harmonic transition-state theory on r2SCAN+rVV10//rev-vdW-DF2 run on loss of one H atom from adsorbed CH3C(CH)OH to the Rh(111) surface, leaving CH2C(CH)OH* and H* (remark: the same calculation in rev-vdW-DF2 missed its lab check on barriers; the slab's lower magnetic state isn't used) finished: log10(k_1/s⁻¹), forward step, T = 200 °C = 7.7, log10(k_1/s⁻¹), forward step, T = 300 °C = 8.6, log10(k_1/s⁻¹), forward step, T = 400 °C = 9.3, log10 of the reverse reaction rate per site in s⁻¹ at unit coverages and 300 °C = 5.9